Computed values

interstitial H near the interface of SiO2 on the polar faces of 4H-SiC, 1.6 Å into the amorphous SiO2 from interface 1, the Si face, (0001), of 4H-SiC against SiO2, bonded to 1 O at charge +1, bonded to 1 Si at charge -1 by HISS (remark: one site in one model; a metastable level in HSE06; the H stays a proton, with its electrons on the stack's own atoms; its depth differs with its charge; the same calculation in HSE06 missed its lab check) → trap energy E_T − E_V for the 0/-1 transition, with E_V of 4H-SiC 2.14 eV